Calculated properties

formula	symmetry	functional	result
AlCuCaSi2	I-4m2, No. 119	DFT-r2SCAN	absolute value of the nuclear quadrupole coupling constant of copper 9.02 MHz; highest ν_NQR(Cu) 4.51 MHz; EFG tensor eigenvalue Vzz for Al -1.28 ×10²¹ V/m²; (Vxx − Vyy)/Vzz at the Al site 0.00; absolute value of the nuclear quadrupole coupling constant of aluminum 4.53 MHz; highest ν_NQR(Al) 1.36 MHz
C16H22F4I2N2	P-1, No. 2	r²SCAN+rVV10	absolute value of the nuclear quadrupole coupling constant of iodine 2171 MHz; highest ν_NQR(I) 650 MHz